First-principles data

ZnNiF5 in P21/c by r2SCAN+U shifted to the HSE06 gap -> direct absorption edge (α = 1 μm⁻¹) 3.21 eV, calculated absorption edge offset above E_g 0.04 eV, direct absorption edge (α = 10 μm⁻¹) 3.67 eV, linear absorption coefficient (direct transitions, 589 nm) 0.00 per μm, theoretical maximum power conversion efficiency of a 0.5 μm thick solar cell from direct absorption 2.6 %